Calculated properties

ZrSiO4 (I41/amd), vacancy of Zr, net spin 1 μB at charge +1 and 0 μB at charge 0 by HSE06 (remark: the carrier changes its orbital on the way; from an extrapolated curve; such barriers missed their lab check, and real ones can be far lower) => hole capture barrier E_b (classical, CCD, initial charge state q = 0) 0.01 eV
rutile TiO2 (P42/mnm), Au on Ti's site, net spin 0 μB at charge -1 and 1 μB at charge -2 by DD-r2SCAN (remark: depends on the cell's size; the host also self-traps holes; a lower state was found; such barriers missed their lab check, and real ones can be far lower) => hole capture barrier E_b (classical, CCD, initial charge state q = -2) 0.39 eV, hole capture barrier from Marcus theory (initial charge state -2) 0.41 eV
wurtzite AlN (P6_3mc), (H_{i} + Mg_{Al}) complex, net spin 1 μB at charge -1 and 0 μB at charge -2 by r2SCAN (remark: one charge is never the lowest (negative U); the pair isn't bound at some charges; such barriers missed their lab check, and real ones can be far lower) => classical barrier to electron trapping by the defect in charge state -1, from configuration-coordinate curves 0.18 eV, non-radiative electron-capture barrier by Marcus theory, starting from charge state -1 0.31 eV, hole capture barrier from Marcus theory (initial charge state -2) 0.24 eV
beta-Ga2O3, S_{O}, on the O site with 3 Ga neighbours at a mean 1.91 Å, net spin 1 μB at charge +1 and 0 μB at charge 0 by DD-r2SCAN (remark: one charge is never the lowest (negative U); the host also self-traps holes; such barriers missed their lab check, and real ones can be far lower) => hole capture barrier E_b (classical, CCD, initial charge state q = 0) 0.18 eV, hole capture barrier from Marcus theory (initial charge state 0) 0.11 eV
zinc-blende SiC, vanadium atom occupying a silicon lattice site, net spin 1 μB at charge 0 and 2 μB at charge -1 by HSE06 (remark: such barriers missed their lab check, and real ones can be far lower) => classical barrier to electron trapping by the defect in charge state 0, from configuration-coordinate curves 0.03 eV, non-radiative electron-capture barrier by Marcus theory, starting from charge state 0 0.03 eV, hole capture barrier from Marcus theory (initial charge state -1) 1.98 eV
zinc-blende GaAs, (V_{As} + Si_{As}) complex, net spin 0 μB at charge +2 and 1 μB at charge +1 by DD-r2SCAN (remark: one charge is never the lowest (negative U); such barriers missed their lab check, and real ones can be far lower) => hole capture barrier E_b (classical, CCD, initial charge state q = +1) 0.01 eV, hole capture barrier from Marcus theory (initial charge state +1) 0.00 eV
wurtzite GaN (P63mc), Sn on Ga's site next to interstitial H, net spin 1 μB at charge +1 and 0 μB at charge 0, in a metastable form at charge 0 by HSE06 (remark: one charge is never the lowest (negative U); such barriers missed their lab check, and real ones can be far lower) => classical barrier to electron trapping by the defect in charge state +1, from configuration-coordinate curves 0.03 eV, non-radiative electron-capture barrier by Marcus theory, starting from charge state +1 0.03 eV, hole capture barrier E_b (classical, CCD, initial charge state q = 0) 0.70 eV, hole capture barrier from Marcus theory (initial charge state 0) 0.51 eV
monoclinic HfO2 (P21/c), vacancy of O next to interstitial H, on the O site with 4 Hf neighbours at a mean 2.20 Å, net spin 1 μB at charge 0 and 0 μB at charge -1, in a metastable form at charge 0 by HSE06 (remark: one charge is never the lowest (negative U); one vibration describes it poorly; such barriers missed their lab check, and real ones can be far lower) => classical barrier to electron trapping by the defect in charge state 0, from configuration-coordinate curves 0.05 eV, non-radiative electron-capture barrier by Marcus theory, starting from charge state 0 0.04 eV
diamond cubic Si (Fd-3m), (Cr_{i} + Zn_{Si}) complex, net spin 4 μB at charge 0 and 5 μB at charge -1 by DD-r2SCAN (remark: from an extrapolated curve; such barriers missed their lab check, and real ones can be far lower) => classical barrier to electron trapping by the defect in charge state 0, from configuration-coordinate curves 0.19 eV
β-Si3N4 (P63/m), C on N's site next to interstitial H, on the N site with 3 Si neighbours at a mean 1.74 Å, net spin 1 μB at charge -1 and 0 μB at charge -2, in a metastable form at charge -1 by HISS (remark: one charge is never the lowest (negative U); the pair isn't bound at some charges; one vibration describes it poorly; such barriers missed their lab check, and real ones can be far lower) => classical barrier to electron trapping by the defect in charge state -1, from configuration-coordinate curves 0.14 eV
zinc-blende AlAs, V_{Al}, net spin 1 μB at charge -2 and 0 μB at charge -3 by DD-r2SCAN (remark: from an extrapolated curve; such barriers missed their lab check, and real ones can be far lower) => hole capture barrier E_b (classical, CCD, initial charge state q = -3) 1.72 eV
wurtzite ZnO, (H_{i} + Cu_{Zn}) complex, net spin 1 μB at charge +1 and 0 μB at charge 0 by HISS (remark: such barriers missed their lab check, and real ones can be far lower) => classical barrier to electron trapping by the defect in charge state +1, from configuration-coordinate curves 0.03 eV, non-radiative electron-capture barrier by Marcus theory, starting from charge state +1 0.02 eV, hole capture barrier from Marcus theory (initial charge state 0) 0.35 eV
zinc-blende ZnSe, P_{Se}, net spin 0 μB at charge +1 and 1 μB at charge 0 by HSE06 (remark: one vibration describes it poorly; from an extrapolated curve; such barriers missed their lab check, and real ones can be far lower) => hole capture barrier E_b (classical, CCD, initial charge state q = 0) 0.41 eV
zinc-blende InP (F-43m), Ni_{In}, net spin 3 μB at charge 0 and 2 μB at charge -1 by r2SCAN (remark: from an extrapolated curve; such barriers missed their lab check, and real ones can be far lower) => classical barrier to electron trapping by the defect in charge state 0, from configuration-coordinate curves 0.43 eV
bixbyite Y2O3, Cu_{Y}, on the Y site with 6 O neighbours at a mean 2.28 Å, net spin 1 μB at charge -1 and 0 μB at charge -2 by HSE06 (remark: it has rearranged away from the named sites; the host also self-traps holes; such barriers missed their lab check, and real ones can be far lower) => hole capture barrier E_b (classical, CCD, initial charge state q = -2) 0.96 eV, hole capture barrier from Marcus theory (initial charge state -2) 0.56 eV
C (Fd-3m), In_{C}, net spin 2 μB at charge +1 and 1 μB at charge 0 by HSE06 (remark: from an extrapolated curve; such barriers missed their lab check, and real ones can be far lower) => hole capture barrier E_b (classical, CCD, initial charge state q = 0) 0.48 eV, hole capture barrier from Marcus theory (initial charge state 0) 0.38 eV